* hexagonal V₃Ba₅O₁₂I (P6₃/m), temperature: 300: Boltzmann equation in PET-MAD, on a structure that the potential relaxed and DFT didn't fractional contribution of the wave-like channel to κph at room temperature from the BTE using a machine-learning potential (MLP) 42.93 %, relative contribution of four-phonon processes to the scattering of heat-carrying modes at room temperature, from the Boltzmann transport equation with a machine-learned potential 13.7 %, mean free path above which phonons carry half of the heat at room temperature (Boltzmann transport, machine-learned potential) 9.5 nm, aa component of the lattice thermal conductivity tensor at room temperature (phonon Boltzmann equation, ML interatomic potential) 0.64 W/mK, b-axis lattice thermal conductivity at room temperature (machine-learned interatomic potential, phonon BTE) 0.64 W/mK, lattice thermal conductivity κL in the c direction at room temperature from the phonon BTE with a machine learning interatomic potential 1.10 W/mK
* rhombohedral YGaB₂O₆ (R3̄), temperature: 300, grain: 20: r2SCAN highest principal lattice thermal conductivity (LTC) at room temperature from an r2SCAN phonon BTE calculation 10.26 W/mK, mean κ_lat at room temperature with no phonon–isotope scattering (r2SCAN phonon BTE) 10.15 W/mK, 4ph scattering rate Γ_4ph normalised by the total rate for heat-carrying modes at room temperature (BTE with r2SCAN force constants) 3.9 %, Λ50 at room temperature (phonon BTE, r2SCAN) 46.4 nm, lattice contribution to the thermal conductivity along a at room temperature (Boltzmann transport, r2SCAN functional) 10.26 W/mK, r2SCAN lattice thermal conductivity κL in the b direction at room temperature from the phonon Boltzmann equation 10.26 W/mK
* orthorhombic Co₃YO₆ (Cmcm): r2SCAN average volume per atom 11 Å³/atom
* Ni2Ge (P-62m), spin-orbit: if heavy: r2SCAN lowest principal value of ρe-ph at room temperature from r2SCAN with any correction for spin-orbit interaction 11.92 μΩ cm, resistivity along the most resistive direction divided by that along the least resistive (r²SCAN, any spin-orbit correction included) 1.50, r2SCAN Ziman electron-phonon resistivity at 77 K, SOC-corrected where applicable 2.53 μΩ cm, d ln ρe-ph/dT at room temperature (r2SCAN, SOC-corrected where applicable) 0.359 % per K, Drude relaxation time at room temperature 19.5 fs, Drude plasma frequency calculated with r2SCAN 4.05 eV
* Zn3Sn2P4Te (Cmc21), (010) surface: r2SCAN+rVV10 surface formation energy 0.5 J m⁻²
* orthorhombic Fe₃Se (Pmmn): r2SCAN bulk modulus 43 GPa
* Cs2Au3Br (P-3m1), (0001) surface: r2SCAN+rVV10 WF 4.0 eV
* cubic TiAlLaSrO₆ (100) surface (F4̄3m): r2SCAN (remark: may be polar) surface formation energy 1.6 J m⁻²
* Fe5CoB2 (Pmmm), (017) surface: r2SCAN surface formation energy 2.6 J m⁻²
* rhombohedral InCdPS (R3m), without spin polarization: HSE06 calculated smallest direct gap 1.32 eV, calculated density 4.70 g/cm3
* tetragonal ZnB₂S₄ (I4̄): HSE06 calculated smallest direct gap 3.70 eV
* monoclinic Nb₉TaSc₁₀O₄₀ (C2): r2SCAN modulus of rigidity 95 GPa, Young's modulus (Y) 246 GPa
* trigonal Nb₆Mg₃O₁₁ (P3̄m1): Boltzmann equation in the hybrid HSE06 HSE06 BTE fraction of phonon thermal conductivity arising from intermode tunneling at room temperature 1.74 %, anisotropy factor κ_lat(max)/κ_lat(min) at room temperature from the BTE with the HSE06 hybrid functional 1.22, phonon thermal conductivity κph in the direction where it is lowest, from the Boltzmann equation with HSE06 at room temperature 17.13 W/mK, average phonon linewidth-to-frequency ratio at room temperature from the Boltzmann transport equation with HSE06 0.73 %, HSE06 lattice thermal conductivity κ_lat at room temperature, averaged over x, y and z 19.7 W/mK
* monoclinic CuTlO (C2/c): r2SCAN+U average volume per atom 20 Å³/atom
* rhombohedral IrFe₃YAs₁₂ (R3̄), temperature: 300: Boltzmann equation in r2SCAN average lattice thermal conductivity at room temperature from the Boltzmann transport equation with r2SCAN 1.41 W/mK, lattice thermal conductivity along the least conductive direction at room temperature (BTE, r2SCAN) 1.38 W/mK, κph anisotropy ratio (max/min, 300 K, r2SCAN-BTE) 1.06, mean phonon Γ/ω at room temperature (r2SCAN BTE) 2.69 %, wave-like tunneling fraction of the lattice thermal conductivity at room temperature from the Boltzmann transport equation with r2SCAN 19.18 %
* TlNbI3Br2Cl (P1), (100) surface: r2SCAN+rVV10 (remark: perhaps lowered by a distortion) surface formation energy 0.2 J m⁻²
* triclinic SnSc₂Ba₂S₆ (P1̄): r2SCAN modulus of rigidity 24 GPa, Young's modulus (Y) 61 GPa
* tetragonal Be₂SiS₄ (P4̄2m), temperature: 300: r2SCAN+rVV10 κph ∥ c (300 K, BTE, r2SCAN) 14.55 W/mK
* monoclinic ScYCa₄N₄ (P2/m): r2SCAN calculated density 3.07 g/cm3, energy relative to competing phases 64 meV atom⁻¹, cohesive energy of the solid 4.87 eV per atom, total DOS at the Fermi energy 0.14 per eV per atom
* monoclinic WGaN₃ (010) surface (Cc): r2SCAN surface formation energy 1.4 J m⁻²
* cubic Ir₃ScB (Pm3̄m): r2SCAN+rVV10 calculated density 15.17 g/cm3, cohesive energy of the solid 7.34 eV per atom, total DOS at the Fermi energy 0.41 per eV per atom
* orthorhombic GaBa₂KO₄ (Pnma), temperature: 300: Boltzmann equation in r2SCAN average lattice thermal conductivity at room temperature from the Boltzmann transport equation with r2SCAN 1.44 W/mK, lattice thermal conductivity along the least conductive direction at room temperature (BTE, r2SCAN) 1.34 W/mK, κph anisotropy ratio (max/min, 300 K, r2SCAN-BTE) 1.14, average frequency-normalised phonon broadening at room temperature at the r2SCAN level 4.9 %
* cubic barium diiodide (BaI₂) (Pa3̄): HSE06 total magnetic moment per atom 0.0 Bohr magnetons per atom
* triclinic metaboric acid (HBO₂) (P1): TASK TASK-calculated energy separation between the lowest direct gap and the fundamental gap 0.54 eV